DFT results

Q: What does HSE06 give for Al1 Na1 Sn1 Te4 (No. 82)?
A: The computed band gap is 1.98 eV.

Task: estimate the PBEsol result for Cu2 Ga2 Mg1 Ti1 (No. 164) (remark: without LO-TO splitting).
Answer: maximum zone-center phonon frequency (no LO-TO splitting) 313 cm⁻¹

Q: What does r2SCAN give for ordered HgPbAs0.5PSb0.5 (No. 5) (cell parameters taken from Cd2Pb2AsP2Sb)?
A: The computed band gap is 0.00 eV.

Task: estimate the LC-ωPBE result for ordered GaP0.8Sb0.2 (No. 119).
Answer: computed minimum direct energy gap 5.814 eV

Task: estimate the HSE12s+SOC result for Co4PtAl5 (P4/mmm) (+3.38% shear strain between [110] and [001]).
Answer: computed band gap 0.00 eV

Q: What does HSE06 give for Ag1 Cu2 Ir2 (No. 12)?
A: The enthalpy of formation is 0.11 eV per atom.

Q: What does PBEsol give for Ba1 La2 O6 Sn1 (No. 146)?
A: The bulk modulus B is 101 GPa.

Task: estimate the MACE-MPA-0 (machine-learned potential) result for Au4 Sc3 Zr1 (No. 107).
Answer: enthalpy of formation -0.61 eV per atom

Q: What does N12 give for EuCoGe3 (I4mm)?
A: The mean atomic volume is 17.4 Å^3/atom.

Q: What does MACE-MPA-0+D3(BJ) (machine-learned potential) give for Be1 Ca3 N2 O1 (No. 123)?
A: The mean atomic volume is 14.1 Å^3/atom.

Q: What does PBEsol give for CaCuGeH (P4/nmm) (remark: without LO-TO splitting)?
A: The maximum zone-center phonon frequency (no LO-TO splitting) is 907 cm⁻¹.

Task: estimate the PBEsol result for yttrium oxyselenide (Y2O2Se) (No. 164) ([11-20] axis strained uniaxially by -2%).
Answer: mean atomic volume 16.7 Å^3/atom